Relaxed structures from a DFT study of the gas-phase ligand exchange TaH3Cl2 + AlH3 → TaH4Cl + AlH2Cl

They can include metastable forms and fragments. Learned potentials proposed many of the starting structures.

A free molecule (1 Cl, 4 H and 1 Ta atoms, singlet), relaxed in ωB97X-D3(BJ):
6
pbc="F F F"
Ta -0.134 0.068 0.004
Cl -2.122 1.176 0.114
H -0.119 -1.461 -0.864
H 0.917 0.449 -1.352
H 1.24 0.827 0.792
H 0.218 -1.059 1.305

The reactants' complex (1 Al, 2 Cl, 6 H and 1 Ta atoms, singlet), relaxed in ωB97X-D3(BJ):
10
pbc="F F F"
Ta -0.715 0.305 -0.797
Cl -2.6 1.406 -0.139
Cl 0.161 1.265 -2.669
H -0.497 0.338 1.058
H -1.491 -1.038 -1.569
H -0.284 -1.298 -0.239
Al 1.096 -0.299 1.212
H 1.854 0.869 1.974
H 1.363 -1.807 1.586
H 1.113 0.258 -0.418
